Simulation summary

Crystal	Case	Theory	Remark	Result
amorphous SiO2 surface bearing 1.4 free OH groups per square nanometer	etch step (*O)3SiF + HF(g) + HF(g) → (*O)2SiF2 + *OH + HF(g) (HF breaking the Si-O back bond, with a second HF as the proton's relay), Si center, neighbors before reaction F (1.58 Å), O (1.62 Å), O (1.64 Å) and O (1.66 Å), scission of the 1.66 Å bond, 1.45 nm² cell	r²SCAN+rVV10	this method missed its lab check on barriers; a lower adsorbed state, with the proton already passed, may exist; one patch of a glass that a learned potential made; one site of one small amorphous model; the surface is metastable, as it has a lower form	activation barrier (from the adsorbed state) 0.94 eV
clean Si(001) 2×1	reaction SiCl2(g) → SiCl2* (addition to dangling bonds; the Si atom bridges the two sites) at neighbouring atoms of two dimers in one row (bare Si and bare Si), in-plane supercell area 2.36 nm²	r²SCAN+rVV10	this method missed its lab check on barriers; a state with two lone dangling bonds may have a lower, spin-polarized form; no saddle was found	activation barrier (from the start of the path) 0.00 eV